Calculations on a free-standing (011) film of 5 cation layers cut from polar orthorhombic (Pca21) HfO2 (polar axis c, bare) with r²SCAN+rVV10 (remark: not checked against measurements) yield a parent-crystal ΔE vs. bulk monoclinic (P21/c) of 44.8 meV per cation and a vacuum-level shift on going from the negatively to the positively polarised face of -1.55 eV. With LDA on r²SCAN+rVV10 geometries, we obtain for a free-standing (101) film of 3 cation layers cut from non-polar orthorhombic (Pbcn) Hf0.5Zr0.5O2 (indexed on a 4.9 × 5.7 × 5.2 Å cell, Hf and Zr in alternate planes, bare) (remark: not checked against measurements) a parent-crystal ΔE vs. bulk monoclinic (P21/c) of 194.4 meV per cation. With PBEsol on r²SCAN+rVV10 geometries, we obtain for a vacuum-separated ZrO2 (101) slab containing 2 cation planes and constructed from the tetragonal structure (space group P42/nmc) (indexed with a = 3.6 Å, b = 3.6 Å, c = 5.2 Å, slab cell relaxed in plane, per-area values normalized to the as-cut area, no adsorbates) (remark: not checked against measurements) a parent-crystal ΔE vs. bulk monoclinic (P21/c) of 78.7 meV per cation.